Calculated properties

With DFT (PBEsol), we obtain for wurtzite Al0.75Sc0.25N with B on 8.33% of the cation sites ((0001) film at 0% biaxial strain, one quasi-random Al32Sc12B4N48 cell, lowest unconstrained path found for polarization reversal in 48 formula units) (remark: not checked against measurements) an energy barrier for polarization reversal of 50.0 meV per formula unit. With r2SCAN meta-GGA, we obtain for wurtzite AlN with Sc on 25% of the cation sites ((0001) film at +1% biaxial strain, one quasi-random Al36Sc12N48 cell, uniform polarization reversal through the layered hexagonal structure) (remark: not checked against measurements) an energy barrier for polarization reversal of 225.4 meV per formula unit and an energy of the switched state relative to the initial state, with the dopant sites unchanged of 3.9 meV per formula unit. Calculations on polar orthorhombic (Pca21) HfO2 with Si on 6.25% of the cation sites ((001) film at +1% biaxial strain, one quasi-random Hf30Si2O64 cell, lowest unconstrained path found for polarization reversal in 32 formula units) with r²SCAN+rVV10 (remark: not checked against measurements; the polar phase is strongly distorted; the path passes a structure below both polar states) yield an energy barrier for polarization reversal of 2.5 meV per formula unit. With r²SCAN+rVV10, we obtain for wurtzite-structure GaN with 33.3% of its cation sites occupied by Sc ((0001) film with ε_xx = ε_yy = -2% in the film plane, one Ga₃₂Sc₁₆N₄₈ SQS supercell, all dipoles reversed together via the layered hexagonal structure) (remark: not checked against measurements) an energy barrier for polarization reversal of 447.8 meV per formula unit and an energy of the switched state relative to the initial state, with the dopant sites unchanged of 0.7 meV per formula unit. Calculations on wurtzite-structure ZnO with 50% of its cation sites occupied by Mg ((0001) layer, +3% biaxial strain, one quasi-random Zn₂₄Mg₂₄O₄₈ structure, lowest polarization-inversion path found with no constraint on the path, 48 formula units) with r2SCAN meta-GGA (remark: not checked against measurements; its saddle is one of uniform reversal) yield an energy barrier for polarization reversal of 32.5 meV per formula unit. Calculations on ZrO₂ (polar orthorhombic Pca2₁) doped with Ca on 3.12% of the cation sublattice and charge-balanced by vacancies on 1.56% of O sites (Zr₃₁CaO₆₃ SQS (one configuration), (111) film strained biaxially by -1%, collective polarization reversal, anions crossing the cation planes, Pbcm-mediated) with DFT-LDA (remark: not checked against measurements) yield an energy barrier for polarization reversal of 130.1 meV per formula unit, an energy of the switched state relative to the initial state, with the dopant sites unchanged of 0.0 meV per formula unit and a switched charge density along c divided by two (P_s) of 64.6 μC cm⁻². With HSE06 on r²SCAN+rVV10 geometries, we obtain for wurtzite Al0.75Sc0.25N with Zn on 8.33% of the cation sites and O on 8.33% of the anion sites (stress-free, one quasi-random Al32Sc12Zn4N44O4 cell, lowest unconstrained path found for polarization reversal in 48 formula units) (remark: not checked against measurements) an energy barrier for polarization reversal of 77.4 meV per formula unit. With DFT (PBEsol), we obtain for polar o-Hf₀.₅Zr₀.₅O₂ with 18.8% of the cations replaced by Ti (zero external stress, single Hf₁₃Zr₁₃Ti₆O₆₄ SQS cell, lowest-lying free (unconstrained) switching path found, 32-f.u. cell) (remark: not checked against measurements) an energy barrier for polarization reversal of 25.2 meV per formula unit. With HSE06 on r²SCAN+rVV10 geometries, we obtain for polar o-phase HfO₂ with Zr on 75% of cation sites, the dopants occupying neighbouring cation planes one after another, perpendicular to the Pca2_1 c axis (free of stress, Zr₂₄Hf₈O₆₄ per cell, easiest unconstrained route found for 180° polarization switching in 32 formula units) (remark: not checked against measurements; its saddle is one of uniform reversal) an energy barrier for polarization reversal of 50.0 meV per formula unit. Calculations on polar orthorhombic (Pca21) Hf0.5Zr0.5O2 with Y on 6.25% of the cation sites and compensating vacancies on 1.56% of the O sites (stress-free, one quasi-random Hf15Zr15Y2O63 cell, uniform polarization reversal with the polar and spacer layers swapping roles) with DFT-LDA (remark: not checked against measurements) yield an energy barrier for polarization reversal of 42.6 meV per formula unit, an energy of the switched state relative to the initial state, with the dopant sites unchanged of 18.2 meV per formula unit and a switched charge density along c divided by two (P_s) of 51.0 μC cm⁻². Calculations on polar o-Hf₀.₅Zr₀.₅O₂ with 6.25% of the cations replaced by Ti ((001) layer, +3% biaxial strain, one quasi-random Hf₁₅Zr₁₅Ti₂O₆₄ structure, lowest polarization-inversion path found with no constraint on the path, 32 formula units) with DFT (PBEsol) (remark: not checked against measurements; the path passes a structure below both polar states; its saddle is one of uniform reversal) yield an energy barrier for polarization reversal of 3.3 meV per formula unit. With HSE06 on r²SCAN+rVV10 geometries, we obtain for polar orthorhombic (Pca21) HfO2 with Mo on 12.5% of the cation sites and compensating vacancies on 6.25% of the cation sites (stress-free, one quasi-random Hf26Mo4O64 cell, uniform polarization reversal through the tetragonal structure) (remark: not checked against measurements; the tetragonal structure is distorted) an energy barrier for polarization reversal of 82.9 meV per formula unit.